Computed values

Crystal; Symmetry; Case; Functional; Remark; Result
stibnite Sb2S3; Pnma; interstitial zinc atom, μi = μi(pure element) for every species; HSE; "a lower state may be missing; not checked against measurements"; "midgap formation energy -0.51 eV; preferred defect charge q with the electron chemical potential at mid-gap 2 e; formation energy E_f of the defect with charge +2 for a Fermi level at the top of the valence band -2.35 eV; formation energy E_f of the defect with charge 0 for a Fermi level at the top of the valence band -0.14 eV"
α-Bi2Se3; -; carbon-for-selenium substitution, 6c Wyckoff site, 3 Bi neighbors at an average of 2.85 Å, chemical potentials referenced to the elemental phases (Δμi = 0); r²SCAN+rVV10 with HSE06 band edges; not checked against measurements; "midgap formation energy 5.26 eV; preferred defect charge q with the electron chemical potential at mid-gap -1 e"
ferroelectric LiTaO3; R3c; erbium-for-lithium substitution, μi = μi(pure element) for every species; r²SCAN with HSE06 band edges; "the guest's 4f shell is frozen; not checked against measurements"; "midgap formation energy -4.14 eV; preferred defect charge q with the electron chemical potential at mid-gap 2 e"
cubic BP; -; lead-for-boron substitution, μi = μi(pure element) for every species; rev-vdW-DF2 with HSE06 band edges; "not converged with the cell's size; not checked against measurements"; "midgap formation energy 6.57 eV; preferred defect charge q with the electron chemical potential at mid-gap 1 e"
ordered Ga0.75Al0.25P; P-43m; bismuth-for-aluminum substitution, chemically ordered alloy, elemental reservoirs (Δμi = 0 for all species); HSE; not checked against measurements; "midgap formation energy 3.69 eV; preferred defect charge q with the electron chemical potential at mid-gap 1 e; formation energy E_f of the defect with charge +2 for a Fermi level at the top of the valence band 1.88 eV; formation energy E_f of the defect with charge +1 for a Fermi level at the top of the valence band 2.55 eV; formation energy E_f of the defect with charge 0 for a Fermi level at the top of the valence band 3.78 eV"
α-quartz GeO2; P3121; bismuth-for-germanium substitution, μi = μi(pure element) for every species; r²SCAN with HSE06 band edges; "not converged with the cell's size; not checked against measurements"; "midgap formation energy 3.74 eV; preferred defect charge q with the electron chemical potential at mid-gap 0.00 e"
cristobalite-like GeSe2; I-42d; interstitial tungsten atom, μi = μi(pure element) for every species; rev-vdW-DF2 with HSE06 band edges; "a lower state may be missing; not checked against measurements"; "midgap formation energy 2.05 eV; preferred defect charge q with the electron chemical potential at mid-gap 0.00 e"
trigonal LiNbO3; -; potassium-for-niobium substitution, μi = μi(pure element) for every species; rev-vdW-DF2 with HSE06 band edges; "not converged with the cell's size; not checked against measurements"; "midgap formation energy 9.49 eV; preferred defect charge q with the electron chemical potential at mid-gap -4 e"